DFT results

Ti2VCN2 (Cm) by hybrid DFT (HSE06) (remark: doubtful: it includes the strain energy of another functional's geometry) => formation energy -1.02 eV per atom
ordered Ta0.75Nb0.25As (C2) by PET-OMAD-S (machine-learned potential) => formation energy -0.64 eV per atom